Computed values

- strontium tin sulfide SrSnS3 in #148, (11-20) face, 6.8 Å thick film: GGA-PBEsol ionisation energy 5.95 eV
- vanadium tungsten germanide VWGe4 in #12, (110) face, 12.2 Å thick film: r²SCAN electron work function 4.93 eV
- Mg-Nb-Rh-In compound Mg2NbRh4In in #123, Pt_Rh center, on 1 of 16 sublattice sites: HSE (remark: doubtful: it includes the strain energy of another functional's geometry) substitution energy E_sub 0.17 eV
- Y-Cu compound YCu4 in #69, Zr_Y center, on 1 of 6 sublattice sites: MACE-MPA-0 (machine-learned potential) substitution energy E_sub 0.32 eV
- Nb-Mn-Ir compound Nb3Mn8Ir in #156, neutral Nb_Mn center (site 1 of 4), 36-atom simulation cell: SOGGA density of states within about 0.4 eV of the Fermi energy 1.241 states/eV per atom
- hafnium titanium zirconium oxide HfTi2ZrO8 in #82: r²SCAN mean atomic volume 10.7 Å^3/atom
- K2RbFrBrCl3 in #6: GGA-PBEsol mean atomic volume 36.0 Å^3/atom
- RuRh3 in Pm-3m, (111) surface, 8.7 Å film: mBEEF electron work function 5.10 eV
- Ir-Sn compound IrSn in #164, vanadium dopant on a Sn site, on 1 of 18 sublattice sites: r²SCAN substitution energy E_sub 0.58 eV
- calcium ruthenium hydride Ca2RuH6 in #225: LDA G_VRH 46.42 GPa, isotropic Young's modulus in the Voigt–Reuss–Hill (VRH) scheme 112.9 GPa, C11 137.0 GPa, C12 31.05 GPa, C44 42.49 GPa, Poisson's ratio (Voigt–Reuss–Hill average) 0.216
- wolframite-type InVO4 in P2/c, Hf substituting for In, 1 in 4: PBEsol+DMFT largest paramagnetic-state d-shell local moment at long times 0.957 μB, instantaneous d-shell moment (maximum over sites) 1.606 μB
- magnesium chromium phosphide MgCr6P4 in #187, neutral V_P center (6-fold site), 33-site supercell, all Δμ = 0 relative to the elemental phases: PET-OMat-S (machine-learned potential) formation energy 3.69 eV
- dimolybdenum carbide in #162: optPBE-vdW calculated energy gap 0.00 eV; vs lab value: Mo2C (hexagonal, L'3 type, P63/mmc): band gap 0 eV (a metal, no gap)
- vanadium rhodium arsenide VRhAs in #62: GGA-PBEsol length of lattice vector a 6.042 Å, b 3.856 Å, lattice parameter c 7.211 Å, density 9.044 g/cm3, mean NN distance 2.413 Å, shortest interatomic distance 2.370 Å
- Ga2GeO5 in Pnnm: LDA (remark: doubtful: it includes the strain energy of another functional's geometry) formation energy -2.02 eV atom⁻¹
- KRuTeO6 in P312, (11-20) surface, 10.4 Å film: GGA-PBEsol (remark: not the ground state; doubtful) surface energy γ 0.36 J/m^2